{"formula": "Ti2Mo5", "sg": "R-3m", "xc": "r²SCAN", "unscreened free-electron (Drude) plasma energy [eV]": 5.40, "smallest eigenvalue of the unscreened plasma frequency tensor [eV]": 5.26, "position of the lowest plasmon resonance [eV]": 11.08, "plasmonic quality factor −ε_1/ε_2 at 633 nm": 0.16, "absorptance averaged over the solar spectrum in the opaque limit [%]": 33, "visible light transmittance of a 10 nm film [%]": 14}
{"formula": "Sc13Ga2", "sg": "P-1", "xc": "r²SCAN", "number of interstitial electrons per formula unit": 1.07}
{"formula": "Pd5AuH4", "sg": "C2/m", "xc": "r²SCAN", "distance between the nearest palladium and hydrogen atoms [Å]": 1.74, "distance between the nearest palladium and gold atoms [Å]": 2.87}
{"formula": "Li3Mn2ZrSe6", "sg": "C2/m", "xc": "r²SCAN", "magnetic moment [Bohr magnetons per atom]": 0.8}